{"formula": "clean Si(001)-2×1", "case": "reaction SiH3CH3(g) → SiH2CH3* + H* (dissociative adsorption) at the two atoms of one dimer (bare Si and bare Si), 2.36 nm² cell", "xc": "rev-vdW-DF2//r2SCAN+rVV10", "remark": "r2SCAN+rVV10 missed its lab check on barriers", "activation energy from the adsorbed state [eV]": 0.39, "ΔE_TS with reactants at infinite separation as reference [eV]": -0.16, "reverse reaction barrier [eV]": 1.95, "energetic span of the reaction path (largest rise from any state to a later one) [eV]": 0.39}
{"formula": "a-TiO2 with a surface OH coverage of 4.1 per nm²", "case": "reaction O-H* + MoO2Cl2 → O-MoOCl2(OH)*, 1.46 nm² surface unit cell", "xc": "rev-vdW-DF2//r2SCAN+rVV10", "remark": "r2SCAN+rVV10 missed its lab check on barriers; a lower path may exist; one patch of a glass that a learned potential made", "activation barrier from the adsorbed state [eV]": 1.27, "ΔE‡ relative to the separated reactants [eV]": 0.20}
{"formula": "clean Si(001)-2×1 terminated by a monolayer of Ge", "case": "reaction Pb (adatom) + Ge (top layer) → Pb (top layer) + Ge (adatom) (an adatom's exchange into the top layer), surface cell area 2.36 nm²", "xc": "HSE06-D3(BJ)//r2SCAN+rVV10", "remark": "not checked against measurements; a spin crossing wasn't calculated; a structure isn't fully relaxed; its electronic state is in doubt", "forward activation energy [eV]": 1.50, "reverse reaction barrier [eV]": 0.74}
{"formula": "α-cristobalite SiO2(101) with 4.9 single silanols per nm²", "case": "reaction O-H* + SiH(NMe2)3 → O-SiH(NMe2)2* + HNMe2 (first ligand exchange), 1.63 nm² cell", "xc": "ωB97M-V//r2SCAN+rVV10 with a CCSD(T) cluster correction", "remark": "r2SCAN+rVV10 missed its lab check on barriers", "activation energy from the adsorbed state [eV]": 0.41, "ΔE_TS with reactants at infinite separation as reference [eV]": -0.57, "backward barrier from the adsorbed products [eV]": 0.96, "energetic span δE, max(E_j − E_i) with state j after state i, desorption included [eV]": 0.41}
{"formula": "clean Si0.75Ge0.25(001)-(2×1) strained to Si (−1.0%)", "case": "reaction SiH4(g) → SiH3* + H* (dissociative adsorption) at the two atoms of one dimer (bare Ge and bare Ge), surface cell area 2.36 nm²", "xc": "r2SCAN+rVV10", "remark": "this method missed its lab check on barriers; one random arrangement of the alloy", "activation energy from the adsorbed state [eV]": 0.59, "ΔE_TS with reactants at infinite separation as reference [eV]": 0.20, "reverse reaction barrier [eV]": 1.79, "energetic span of the reaction path (largest rise from any state to a later one) [eV]": 0.59}
{"formula": "bare amorphous Al2O3", "case": "reaction HfCl4 → HfCl3* + Cl* (dissociative adsorption), 1.11 nm² cell", "xc": "r2SCAN+rVV10", "remark": "this method missed its lab check on barriers; one patch of a glass that a learned potential made", "activation energy from the adsorbed state [eV]": 0.13, "saddle-point energy relative to the reactant asymptote [eV]": -3.01, "reverse barrier height [eV]": 0.28}
{"formula": "F-covered W(110) (8.0 F atoms per nm² on the terrace)", "case": "etch step *WOF + *F → WOF2(g) (the W is an adatom, and takes F from the terrace), surface unit cell of 1.13 nm²", "xc": "r2SCAN+rVV10", "remark": "not checked against measurements; a higher saddle may lie on the way; other bonds change too; the saddle may be that of another motion", "barrier height [eV]": 0.85}
{"formula": "fluorinated wurtzite ZnO(10-10), with 11.9 F per nm²", "case": "ligand transfer F* + BBr3 → Br* + BFBr2, which hands Br to a top Zn atom (originally bonded to 4 F and 1 O), 1.34 nm² cell", "xc": "RPBE//r2SCAN+rVV10", "remark": "r2SCAN+rVV10 missed its lab check on barriers; a barrierless path may exist; a higher saddle may lie on the way; much of the barrier may be the way back from a partly reacted state; the barrier may be largely the molecule's release from another site; the surface is metastable, as it has a lower form", "activation energy from the adsorbed state [eV]": 0.16, "saddle-point energy relative to the separated reactants [eV]": 0.67, "backward barrier from the adsorbed product state [eV]": 1.63, "highest overall barrier between any state and a later state, with the desorption step counted [eV]": 0.67}